Calculated properties

| Compound | Symmetry | Case | Theory | Remark | Result |
|---|---|---|---|---|---|
| aqueous cleavage of the Si-F bond of Si(OH)3-F by water (helped by NH4⁺) | - | extra explicit waters: 3, etchant: 1 M, mechanism: associative, path: alternative to the lowest found | ωB97M-V/C-PCM//B3LYP-D4 | this method missed its lab check | overall free-energy barrier ΔG‡ (25 °C, largest climb from the reactants or any earlier minimum) 98.3 kJ/mol |
| the gas-phase dissociative electron attachment e⁻ + Al(SiMe3)Cl → Al(SiMe3)⁻ + Cl | - | - | B2GP-PLYP-D3(BJ)//ωB97X-D3(BJ) | not checked against measurements | thermodynamic threshold energy at 0 K 3.50 eV |
| clean Cu(100) | - | ordered monolayer of the thiol C4H10S (R-SH → RS* + ½ H2, R = butyl), coverage 4.51 molecules nm⁻², 2 per surface cell | rev-vdW-DF2 | without the metal adatoms that real thiolates bind | gauche defect count of the molecular tails 0 per cell; avg. no. of bonds to substrate 3 per molecule; average S(molecule)–Cu(surface) bond distance 2.31 Å |
| cleavage of the RhF–Cl bond in gas-phase RhFCl | - | - | ωB97M-V//ωB97X-D3(BJ) | not checked against measurements | bond dissociation energy D_0 3.42 eV |
| N_O defect in melt-quenched amorphous InGaZnO4 (quench rate: 3 K/ps) | - | charge +1, as N bonded to an O, with O bonded to In at 2.13 Å, Zn at 2.41 Å, and N bonded to Ga at 1.85 Å, Zn at 2.00 Å, In at 2.12 Å | r²SCAN | a learned potential made the glass | d_O-N 1.502 Å; highest harmonic frequency from a partial Hessian of the defect atoms only 794 1/cm; Bader effective charge of that O -0.83 e; Bader effective charge of that N -0.91 e |
| gaseous GaMe2(PH3) | - | name: dimethyl(phosphine)gallium | ωB97M-V//ωB97X-D3(BJ) | - | ΔE for cation relaxation from the neutral equilibrium structure -0.92 eV; energy of the relaxed anion relative to the anion at the neutral geometry -0.51 eV |
| amorphous HfO2 on amorphous Al2O3 | - | Hf atom (bonded to 7 O at 2.05 to 2.37 Å; 2.9 Å from the defect's centre; 3.1 Å into the amorphous HfO2 from the interface) at an O vacancy (charge +1; spin moment 1 μB; 1.7 Å into the amorphous HfO2 from the interface) in a stack | PBEsol ΔSCF on HSE06 geometries | atoms' shifts narrowly missed their lab check; one small model of the interface; the mean of any spin-split line; includes a wider rearrangement of the stack; the carrier is trapped on other atoms nearby; includes a move of the unpaired electrons, which photoemission may not show; the frozen core made Hf's shifts 21% too large in test molecules | Hf 4f binding energy shift with respect to the same atom without the defect -0.18 eV |
| 4H-SiC | - | Rh interstitial, total spin moment of 2 μB in the +1 charge state and 1 μB in the 0 charge state, with a metastable structure in the +1 charge state | HISS | such values missed their lab check | vertical transition energy for radiative electron capture, initial charge state +1 1.73 eV; vertical photoionization energy for electron emission from charge state 0 3.05 eV; vertical luminescence energy for valence-band hole capture, initial defect charge 0 0.63 eV; vertical hole photoionization energy of the defect in charge state +1 1.95 eV |
| C on Si's site near the interface of HfO2/SiO2 on Si0.75Ge0.25(001) strained to Si | - | 3.1 Å into the Si0.75Ge0.25 from interface 1, the upper (001) face of Si0.75Ge0.25 against SiO2 | r²SCAN | one site in one model; shallow levels aren't counted | stable charge state for EF from EV to EC in Si0.75Ge0.25 0.00 e |
| CaF2 | Fm-3m | Cl on F's site | DD-RSH-CAM | the carriers may be the host's own; a charge may not be stable; the host's gap may be too wide | transition level (4+/2+) above Ev 3.05 eV; transition level (4+/2+) below Ec 10.30 eV; transition level (2+/0) above Ev 4.25 eV; transition level (2+/0) below Ec 9.09 eV |
| O dangling bond (backed by one Si) near the interface of SiO2 on Si(001) under 1.5% biaxial tension | - | d_int = 5.4 Å (in a-SiO2, from interface #1) | HISS | one site in one model; shallow levels aren't counted | charge state of lowest formation energy with EF at the silicon valence band edge 0.00 e; q(EF = EC), Si -1 e |
| low quartz (SiO2) | - | Ag interstitial, charge +2, spin 1/2, about C2 symmetry, nucleus: Ag with 6 O at 2.06 to 2.50 Å, part of the defect and with the most spin | PBEsol on HSE06 geometries | transition-metal guests' couplings missed their lab check; the orbital term is left out, and may be large | isotropic component of the silver-107 hyperfine tensor -50.5 MHz; silver-107 anisotropic hyperfine interaction parameter b (with A∥ = a + 2b) -28.8 MHz |
| amorphous Ga-Zn oxide (Ga:Zn = 1:5) | - | O atom (bonded to 5 Zn; 3.12 Å from the defect) at interstitial H (charge +1; as a hydroxyl; nearest metals Zn at 2.4 Å, Zn at 2.5 Å, Zn at 2.5 Å, Zn at 2.6 Å and Zn at 2.6 Å) | LAK on r2SCAN geometries | such values missed their lab check; a learned potential made the glass | NQCC C_Q for ¹⁷O -1.97 MHz |
| [Ga(C6H4O2)(OH)(H2O)3] in aqueous solution | - | octahedral, singlet, ligand bound by 2 phenolic O; ligand, in any protonation state: catecholate | ωB97M-V/SMD//B3LYP-D4 with 12 explicit outer waters | - | total IAO charge on the outer water molecules -0.01 e |
| Al2O3 (amorphous) | - | reaction Al-O + HF → Al-F + H-O of one molecule with one Al-O bond, at the barrier top, for one 1.85 Å bond chosen for a low TS, joining the attacked Al (5 O neighbours) and the leaving O (3 Al neighbours, at 92° and 145° to the bond) | r2SCAN+rVV10 | a learned potential made the glass; the attacked bond doesn't fully break | wavenumber of the imaginary mode with the remaining glass immobilised 30 1/cm; Al(attacked)–O(leaving) distance 2.06 Å; Al–F_mol distance at the attacked Al 2.44 Å; distance between the F of the molecule and the transferred H 1.21 Å; separation between the departing oxygen and the hydrogen being transferred 1.14 Å |
| H-covered Si0.5Ge0.5(100)-(2×1) in which both atoms of every dimer carry one H each | - | reaction Ge-H* + Hf(NMe2)4 → Ge-Hf(NMe2)3* + HNMe2 (Hf(NMe2)4 = tetrakis(dimethylamido)hafnium), A = 1.22 nm² per cell | ωB97M-V//r2SCAN+rVV10 | r2SCAN+rVV10 missed its lab check on barriers; one random arrangement of the alloy | activation barrier from the adsorbed state 0.55 eV; transition-state energy relative to the separated reactants -0.26 eV |
| clean Mo(110) | - | reaction MoCl5 → MoCl4* + Cl* at a full inhibitor layer of CF3COOH (bound by CF3COOH → C2OF3* + O* + ½ H2; 3.9 per nm²), in-plane cell area 1.54 nm², pressure of the gas 10 Pa | transition-state theory on optB88-vdW//r2SCAN+rVV10 | not checked against measurements; a product has no bond to the surface, and might desorb; from a constrained structure, not a true saddle; the inhibitors move aside, over an unknown barrier; the product can fall back, so it assumes a further step that takes 1 s; with estimated vibrations | log10(r_net / s⁻¹) per site at 250 °C, competing reactions neglected -0.2; log10(r_net / s⁻¹) per site at 400 °C, competing reactions neglected -3.4; log10(r_net / s⁻¹) per site at 550 °C, competing reactions neglected -5.3 |
| cubic TiN | Fm-3m | Ta_Ti at the unstable stacking fault along the 1/2[1-10] slip path on (110) | r²SCAN | - | Bader charge of Ta at the site nearest the fault plane 1.97 e; distance between tantalum and its closest atom, for Ta on the site nearest the fault plane 2.012 Å; tantalum Bader net charge away from the fault (bulk-like site) 2.19 e; nearest-neighbor distance of Ta far from the fault 2.135 Å; relaxation volume far from the fault 2.7 Å³ |
| HfO2 in the antipolar Pbca structure with a cation-site Si doping level of 3.12% | - | 0 GPa, Hf31SiO64 quasirandom supercell, single configuration | HSE06 on r2SCAN+rVV10 geometries | not checked against measurements | calculated band gap Eg (counting any defect levels) 5.66 eV |
| first transition state in the aqueous cleavage of the Hf-O bond of Hf(OH)3-OHf(OH)3 (a cluster model of HfO2) by two HF | - | 3 further explicit waters, etchant at 1 mol/L, its parts already together, a path on which the metal first binds the new group; at this point: Hf-F forms and H transfer | B3LYP-D4/C-PCM | - | Hf-O bond distance (bond to the leaving group) 2.143 Å; magnitude of the imaginary vibrational frequency 76 1/cm; Hf-F distance (forming bond) 3.141 Å; angle between the forming bond and the leaving-group bond 77 deg |
| beta-Si3N4 | - | Ge–vacancy complex (Ge(Si)–V(N)), charge 0, spin 1/2, on the N site with 3 Si at a mean 1.73 Å, about Cs symmetry, nucleus: N with 2 Si at 1.72 Å and 1 Ge at 1.95 Å, 3.02 Å from the atom with the most spin | DD-PBE0 on HSE06 geometries | - | isotropic part of the nitrogen-14 hyperfine tensor 18.4 MHz; dipolar hyperfine coupling T of ¹⁴N (A∥ = A_iso + 2T) 1.95 MHz; quadrupolar coupling constant CQ for nitrogen-14 -2.84 MHz; Voronoi spin population of the atom 0.041 electrons |
| monoclinic ZrHfO4 | Pc | Cu atom occupying a Hf lattice site, polar orthorhombic phase, Hf and Zr in alternate (001) planes, charge 0, spin 3/2, about C1 symmetry, nucleus: Zr with 7 O at 2.03 to 2.29 Å, 3.62 Å from the atom with the most spin | PBEsol on HSE06 geometries | a lower, rearranged state exists | Voronoi spin population of the atom 0.007 electrons |
| La2O3 in its bulk form | P-3m1 | etch reaction 1/2 La2O3(s) + 3 CH3OH(g) → La(OCH3)3(g) + 1.5 H2O(g) | rev-vdW-DF2//r2SCAN+rVV10 | only r2SCAN+rVV10 has a lab check's verdict | energy change of the overall reaction per etched atom 2.06 eV |
| aqueous cleavage of the Si-N bond of Si(OH)3-N(SiH3)2 (a cluster model of silicon nitride) by HO2⁻ (keeping its O-O bond) | - | associative attack at 1 molar etchant, with 3 more water molecules included explicitly | ωB97M-V/C-PCM//B3LYP-D4 | this method missed its lab check; in ωB97M-V/SMD it lies below a neighboring minimum, so is no barrier from that side | Gibbs free energy change from the isolated reactants to the second transition state (hydrogen transfer) at 25 °C 42.9 kJ/mol; ΔG(TS3, Si–N cleavage) vs. separated reactants at 25 °C 45.0 kJ/mol |
| cubic InP | F-43m | Ge_In at the (111) intrinsic stacking fault, charge state +1 | r2SCAN (VASP) | not checked against measurements; uncertain by about 0.005 eV from the potential step across the fault | dopant segregation energy at the site closest to the fault plane, taken from the side of the polar fault with the lower dopant energy, negative values meaning segregation is favored 0.033 eV; minimum segregation energy over sites near the planar fault, for the side of the polar fault on which the defect has the lower energy, negative if bound to the fault -0.001 eV |
| all-amorphous Al2O3-on-InGaZnO4 stack | - | model's 5 O atoms bonded to two In and two Zn in the amorphous InGaZnO4 in a stack | PBEsol on HSE06 geometries | atoms' shifts narrowly missed their lab check; one small model of the interface | average initial-state O 1s core-level shift relative to the mean binding energy inside the amorphous InGaZnO4 -0.12 eV; minimum O 1s binding-energy shift in the initial-state approximation, referenced to the mean line inside the amorphous InGaZnO4 layer -0.25 eV; highest initial-state contribution to the oxygen 1s binding-energy shift relative to the mean line inside the a-InGaZnO4 0.09 eV |
| aqueous cleavage of the Si-N bond of Si(OH)3-NHSiH3 (a cluster model of silicon nitride) by NH2OH (by its O) | - | associative attack at 1 molar etchant, with 3 more water molecules included explicitly | ωB97M-V/C-PCM//B3LYP-D4 | this method missed its lab check; ωB97M-V's Si-N barriers are far below those from measured etch rates | overall free-energy barrier ΔG‡ (25 °C, largest climb from the reactants or any earlier minimum) 89.5 kJ/mol; decadic logarithm of the Eyring–Polanyi rate per bond in s⁻¹ at 25 °C with etchant at 1 mol dm⁻³ -2.9 |
| cubic C | Fd-3m | substitutional Ir atom, lowest-energy configuration for each charge state | HSE06 | - | (+1/0) charge transition level above the VBM at -1.5% hydrostatic volume change 3.160 eV; (+1/0) charge transition level above the VBM at +1.5% hydrostatic volume change 3.110 eV; charge transition level ε(+1/0) relative to the VBM at -2% biaxial strain in the (001) plane, most favorable defect orientation 2.996 eV; charge transition level ε(+1/0) relative to the VBM at +2% biaxial strain in the (001) plane, most favorable defect orientation 2.736 eV; thermodynamic transition level (+1/0) relative to the valence band maximum, uniaxial stress along [110] giving -1% strain, energetically preferred orientation 3.059 eV; thermodynamic transition level (+1/0) relative to the valence band maximum, uniaxial stress along [110] giving +1% strain, energetically preferred orientation 2.997 eV |
| 5-layer MoSe2 film in the AbA/BcB/CaC/AbA/BcB configuration | - | site letters run upward through the stack, cations lowercase and anions uppercase | r2SCAN+rVV10 | not checked against measurements | calculated band gap Eg 1.06 eV |
| Si3Ge (P-4m2) with Al on 3.12% of the Ge sites (3.8×10²⁰ cm⁻³) | - | ordered alloy, periodic array of neutral dopants, at the undoped r2SCAN lattice, no spin-orbit coupling | LAK on r2SCAN geometries | not checked against measurements | number of free holes per dopant atom 1 |
| gaseous VO2Cl | - | name: chlorodioxovanadium | r2SCAN-D4//ωB97X-D3(BJ) | not checked against measurements; the double hybrid and the other functionals disagree | VIE 11.24 eV; AIE 10.87 eV; E(neutral) − E(anion) at the anion's equilibrium geometry 3.09 eV |
| cubic YAl2 | Fd-3m | random distribution of aluminum vacancies, 5.9 defects per 100 lattice sites, i.e. 9% of the Al sublattice | GGA-PBEsol | - | smallest nearest-neighbour separation between yttrium atoms 3.24 Å; closest Y···Al contact 3.15 Å; smallest nearest-neighbour separation between aluminum atoms 2.68 Å |